Simulation summary

According to HSE06, Rb2NiPbO4 [P2/m] has a maximum site-projected spin moment of 1.755 Bohr magnetons.